Calculated properties

formula  space group  method  static εr  observed
α-alumina  #167  r2SCAN  10  static permittivity 9.6 (α (corundum), 298 K, 99% Al2O3 ceramic)
HfGeS₄  #62  HSEsol  12  -
Na₄Ca(CN₂)₃  #229  r2SCAN  8  -
Zn₃Ru₈Te₁₉  #31  r²SCAN+rVV10  21  -
MnFeF₅  #15  r²SCAN+U, with HSE06's ε∞  12  -
Na₄SrFe₃(PO₄)₄  #6  r²SCAN+U, with HSE06's ε∞  14  -
TiSb₂O₅  #11  HSE06  19  -
lithium tetrafluoroaluminate  #14  r²SCAN+rVV10  6  -
Cu2MnTi2O8  Pmn21  r²SCAN+U, with HSE06's ε∞  20  -
Cu2ZnTiS4  P-42m  HSEsol  11  -
B-type scandium oxide  -  r2SCAN  23  Sc2O3 (phase not stated): static permittivity 14 (single crystal, 298 K, 50 Hz to 50 kHz)
BAsO₃  #9  r2SCAN  5  -